Simulation summary

BaLu2HfO6 (space group P21) by HSE06 => calculated least direct gap 5.96 eV, density 9.13 g/cm³
LiCoO2 (space group Pmma) by HSE06 => calculated least direct gap 2.62 eV
ScSiSe3 (space group R-3) by HSE06 => calculated least direct gap 2.15 eV
LiCN (space group Pnma) by r2SCAN => calculated least direct gap 6.10 eV
MnAs8Te (space group Cmc21) by r2SCAN => calculated least direct gap 0.37 eV
La3BiO6 (space group P3m1) by r2SCAN => calculated least direct gap 3.65 eV
Pb2LuTaO6 (space group C2/c) by HSE06 => calculated least direct gap 3.69 eV
CsAg3TiS4 (space group P-43m) by HSE06 => calculated least direct gap 3.16 eV
Cu2MoTe4 (space group I-42m) by HSE06 => calculated least direct gap 0.99 eV
Cs2CuP (space group Cmcm) by HSE06 => calculated least direct gap 1.84 eV
RbCuRu2O6 (space group P-1) by r2SCAN+rVV10 => calculated least direct gap 0.21 eV
Lu3TaO7 (space group P21/c) by r2SCANh => calculated least direct gap 5.03 eV, density 9.75 g/cm³, energy above competing phases 2 meV/atom
BiSiSe3 (space group R-3) by HSE06 => calculated least direct gap 1.30 eV
CuHgSBr (space group Pmma) by HSE06 => calculated least direct gap 1.98 eV
TaNSe (space group P213) by r2SCANh => calculated least direct gap 2.71 eV, density 10.01 g/cm³, energy above competing phases 122 meV/atom
SrLaCuCoO5 (space group Pmm2) by HSE06 => calculated least direct gap 2.61 eV, density 6.26 g/cm³